First-principles data

compound & symmetry & case & theory & density of states within about 0.4 eV of the Fermi level [states/eV per atom] \\
\hline
RhCo$_2$Al$_4$ & R$\bar{3}$m, rhombohedral & neutral Rh monovacancy, supercell of 28 atoms & r2SCAN+rVV10 & 0.601 \\
Sn$_2$Si$_5$C & Pm, monoclinic & Al atom occupying a C lattice site, 1/4 substitution & TM & 0.188 \\
Ta4AlSi & P4/mcc & Mo substituting for Ta, 1 in 16 & HSE06 hybrid DFT & 0.452 \\
La$_2$Ir$_3$PdAl$_4$ & P$\bar{4}$m2, tetragonal & - & TM & 0.646 \\
Bi$_2$Pd & Pa$\bar{3}$, cubic & Sn atom occupying a Bi lattice site, 1/16 substitution & HSE06 hybrid DFT & 0.391 \\
Mo4Cr3 & I4/mmm & W substituting for Cr (8-fold site), 1 in 15 & rMS-RPBEl & 0.743 \\
InBi & P4/nmm, tetragonal & Lu atom occupying an In lattice site, doped with 25% lutetium & LDA (VWN) & 0.515 \\
PdNi$_4$In & F$\bar{4}$3m, cubic & - & HSE06 hybrid DFT & 0.626 \\